DFT results

Q: What does optB88-vdW//rev-vdW-DF2 give for CoCl adsorbed on Al/Co-terminated CoAl(110) precovered with 3.3 CH3CH(CH2)CH3 per nm² (0.91 nm² cell) (remark: the same calculation in rev-vdW-DF2 missed its lab check on clean surfaces; the program warned about an electronic state)?
A: The ΔΔE_ads vs. clean surface (positive = weaker binding) is -0.38 eV.

Q: What does r2SCAN+rVV10 give for NF₃ on hydroxylated β-Ga₂O₃(010) with 5.8 nm⁻² terminal and 5.8 nm⁻² bridging OH (coverage 0.73 per nm², intact) (remark: at best metastable, as a reacted form is lower in r2SCAN+rVV10)?
A: The surface preparation energy (distortion to the adsorption geometry) is 0.04 eV, the adsorbate contribution to the deformation energy is 0.01 eV, the interaction energy of the strained adsorbate and surface in the distortion/interaction analysis is -0.42 eV, the nonlocal dispersion contribution to the adsorption energy is -0.21 eV, the ΔZPE_ads is 0.02 eV and the highest normal-mode wavenumber of the adsorbate in the harmonic approximation is 1053 cm^-1.